* GeSn3S6Te2 in P3m1, #156, strained +1.12% in shear between [11-20] and [1-100]: r2SCAN+D3(BJ) mean nearest-neighbour distance 2.600 Å, min. Ge–1NN distance 2.478 Å, maximum distance from Ge to its first-shell neighbors 2.517 Å
* CrB-type ScSi: WC DOS within ~0.2 eV of EF 0.520 states/eV per atom, ⟨vF⟩ 4.296 10⁵ m/s
* CsRb2RhO4 in I-4m2, #119, under uniaxial strain of -2% in the [001] direction: r²SCAN atomic volume 20 A^3/atom
* Ca2CdSb2 in Cmc2_1, #36: HSE06 heat of formation -0.9 eV per atom